Computed values

| compound | symmetry | theory | mean electron effective mass [electron masses] |
|---|---|---|---|
| Ba2LaO6Ta | R-3 | PBE | 0.82 |